{"formula": "Na6RhH8", "sg": "Fm-3m", "xc": "anisotropic Eliashberg theory in r2SCAN", "superconducting transition temperature from anisotropic Eliashberg theory with the r2SCAN functional [K]": 0.0}
{"formula": "Sc8ZrN6 (scandium zirconium nitride)", "sg": "R-3", "xc": "anisotropic Eliashberg theory in r2SCAN", "superconducting transition temperature from anisotropic Eliashberg theory with the r2SCAN functional [K]": 0.0}
{"formula": "NbMo3N (niobium molybdenum nitride)", "sg": "P4/nmm", "xc": "anisotropic Eliashberg theory in r2SCAN", "superconducting transition temperature from anisotropic Eliashberg theory with the r2SCAN functional [K]": 10.9}
{"formula": "Hf6TaN8", "sg": "Fm-3m", "xc": "anisotropic Eliashberg theory in r2SCAN", "superconducting transition temperature from anisotropic Eliashberg theory with the r2SCAN functional [K]": 11.0}
{"formula": "CaNiCuP2 (calcium nickel copper phosphide)", "sg": "P4/nmm", "xc": "anisotropic Eliashberg theory in r2SCAN", "superconducting transition temperature from anisotropic Eliashberg theory with the r2SCAN functional [K]": 0.1}
{"formula": "La3Ni", "sg": "Pnma", "xc": "anisotropic Eliashberg theory in r2SCAN", "superconducting transition temperature from anisotropic Eliashberg theory with the r2SCAN functional [K]": 3.8}
{"formula": "Zr-Nb-Pb compound Zr2Nb4Pb", "sg": "I4/mmm", "xc": "anisotropic Eliashberg theory in r2SCAN", "superconducting transition temperature from anisotropic Eliashberg theory with the r2SCAN functional [K]": 7.5}
{"formula": "Ac-Pd compound Ac3Pd4", "sg": "R-3", "xc": "anisotropic Eliashberg theory in r2SCAN", "superconducting transition temperature from anisotropic Eliashberg theory with the r2SCAN functional [K]": 0.2}